Computed values

formula, symmetry, theory, result
cubic K4MgPu3O12, "Im-3m, #229", r2SCAN+U, average K Bader charge 0.86 e; average Mg Bader charge 1.78 e; average Pu Bader charge 2.68 e; average O Bader charge -1.10 e
In2Bi, P63/mmc, r2SCAN+rVV10, average In Bader charge 0.19 e; average Bi Bader charge -0.38 e